Simulation summary

Q: What does HSE give for Cu on Zn's site in zinc-blende ZnSe [F-43m] (net spin 1 μB at charge 0 and 0 μB at charge -1) (remark: such values missed their lab check)?
A: The emission width at 0 K (electron capture at charge 0) is 0.15 eV and the emission width at 0 K (hole capture at charge -1) is 0.14 eV.